Computed values

[MACE-MPA-0 (machine-learned potential)] Hf2BC3 [#44]: G_Hill = 120.8 GPa, polycrystalline Young's modulus (Hill) = 312.5 GPa, maximum zone-centre vibrational frequency of the computational cell = 1011 cm-1, Hill-averaged Poisson ratio = 0.293, v_L (polycrystal) = 5.819 km/s, polycrystalline shear wave velocity = 3.146 km/s
[PBEsol] Au3AgSn3 [#148], Zn_Ag, 1 in every 4 substituted: substitutional energy = 0.01 eV